DFT results

HSE06 (partly with r2SCAN force constants) + T-matrix and Boltzmann transport predicts that Cr_{Al} in α-alumina (#167) (charge q = 0, 2S = 3, direction-averaged) (remark: the same calculation in r2SCAN missed its lab check; leaves out scattering by the defect's spin or reorientation) has a defect density required to reduce the lattice thermal conductivity by 10% at 300 K of 2.2e+20 per cm³. r2SCAN + T-matrix and Boltzmann transport gives Se_{C} in 4H-silicon carbide (polytype 4H, site C_h, defect charge q = 0, directional avg.) (remark: this method missed its lab check) a defect density required to reduce the lattice thermal conductivity by 10% at 300 K of 2.3e+18 per cm³ and a defect density required to reduce the lattice thermal conductivity by 50% at 300 K of 4.9e+19 per cm³. r2SCAN + T-matrix and Boltzmann transport predicts that As_{P} in zinc blende gallium phosphide (#216) (uncharged) (remark: this method missed its lab check) has a defect density required to reduce the lattice thermal conductivity by 10% at 300 K of 1.4e+19 per cm³ and a defect density required to reduce the lattice thermal conductivity by 50% at 300 K of 2.3e+20 per cm³. PBEsol (partly with r2SCAN force constants) + T-matrix and Boltzmann transport predicts that Mg_{Zn} in indium gallium zinc oxide (ZnInGaO₄) (#160) (charge-neutral defect, ordered configuration, averaged over crystal directions) (remark: the same calculation in r2SCAN missed its lab check; the real, disordered material conducts heat much less well) has a defect density required to reduce the lattice thermal conductivity by 10% at 300 K of 2.2e+20 per cm³. r2SCAN + T-matrix and Boltzmann transport gives C on N's site in wurtzite AlN (P63mc) (charge -1, no free-carrier scattering, averaged over directions) (remark: this method missed its lab check on dopants that give free carriers; the defect's scattering is probably a little low; the change in the bonds probably reaches beyond the atoms calculated) a defect density required to reduce the lattice thermal conductivity by 10% at 300 K of 7.9e+19 per cm³. PBEsol (partly with r2SCAN force constants) + T-matrix and Boltzmann transport predicts that Bᵢ in carbon (C) (#227) (+1 charge state, excluding phonon scattering by free carriers) (remark: the same calculation in r2SCAN missed its lab check on dopants that give free carriers; from a small supercell, whose images affect the defect strongly) has a defect density required to reduce the lattice thermal conductivity by 10% at 300 K of 1.3e+18 per cm³ and a defect density required to reduce the lattice thermal conductivity by 50% at 300 K of 1.8e+19 per cm³. HSE06 (partly with r2SCAN force constants) + T-matrix and Boltzmann transport predicts that Ru_{Ga} in ZB gallium arsenide (+1 charge state, excluding phonon scattering by free carriers) (remark: the same calculation in r2SCAN missed its lab check on dopants that give free carriers; the defect's scattering is probably a little low; from a small supercell, whose images affect the defect strongly) has a defect density required to reduce the lattice thermal conductivity by 10% at 300 K of 4.9e+19 per cm³ and a defect density required to reduce the lattice thermal conductivity by 50% at 300 K of 8.1e+20 per cm³. PBEsol (partly with r2SCAN force constants) + T-matrix and Boltzmann transport gives Zn_{In} in cubic indium oxide (In site with C2 symmetry, charge state -1, free-carrier scattering neglected) (remark: the same calculation in r2SCAN missed its lab check on dopants that give free carriers; the defect's scattering is probably a little low) a defect density required to reduce the lattice thermal conductivity by 10% at 300 K of 3e+20 per cm³. r2SCAN + T-matrix and Boltzmann transport predicts that C on Zn's site in wurtzite ZnO (P63mc) (charge +2, C relaxed off the site, no free-carrier scattering, averaged over directions) (remark: this method missed its lab check on dopants that give free carriers; the defect's scattering is probably a little low; rough, as an atom is too loosely held to be harmonic) has a defect density required to reduce the lattice thermal conductivity by 10% at 300 K of 2e+18 per cm³ and a defect density required to reduce the lattice thermal conductivity by 50% at 300 K of 3.7e+19 per cm³. r2SCAN + T-matrix and Boltzmann transport gives Sc_{In} in zinc blende indium phosphide (#216) (uncharged) (remark: this method missed its lab check) a defect density required to reduce the lattice thermal conductivity by 10% at 300 K of 5.1e+18 per cm³ and a defect density required to reduce the lattice thermal conductivity by 50% at 300 K of 6.8e+19 per cm³. PBEsol (partly with r2SCAN force constants) + T-matrix and Boltzmann transport gives Cu_{Ga} in wurtzite gallium nitride (#186) (charge state -1, 1 unpaired electron, free-carrier scattering neglected, directionally averaged) (remark: the same calculation in r2SCAN missed its lab check on dopants that give free carriers; the defect's scattering is probably a little low; leaves out scattering by the defect's spin or reorientation; sensitive to a small gap between the defect's levels) a defect density required to reduce the lattice thermal conductivity by 10% at 300 K of 1e+18 per cm³ and a defect density required to reduce the lattice thermal conductivity by 50% at 300 K of 2.6e+19 per cm³. PBEsol (partly with r2SCAN force constants) + T-matrix and Boltzmann transport predicts that P_{Sn} in cassiterite (tin dioxide) (q = +1, w/o free-carrier scattering, directional avg.) (remark: the same calculation in r2SCAN missed its lab check on dopants that give free carriers; the defect's scattering is probably a little low) has a defect density required to reduce the lattice thermal conductivity by 10% at 300 K of 3.3e+19 per cm³ and a defect density required to reduce the lattice thermal conductivity by 50% at 300 K of 5e+20 per cm³.